Simulation summary

CdBi4Sb4Se [R3m], on the lattice of CdIn4Sb4Se by DFT (r2SCAN) -> mean distance to the nearest neighbour 2.916 Å, mean distance from the Bi site to its 4 nearest neighbours 2.944 Å
orthorhombic Rb₂CuBr₃Cl [Amm2], in the unit cell of Rb₂AgBr₃Cl by DFT (r2SCAN) -> mean distance to the nearest neighbour 2.665 Å, mean distance from the Cu site to its 4 nearest neighbours 2.394 Å